First-principles data

When Li<sub>2</sub>Ni<sub>3</sub>Al<sub>2</sub>O<sub>8</sub> in P1 is calculated with r2SCAN+U, the mean atomic volume is 9 Å³/atom.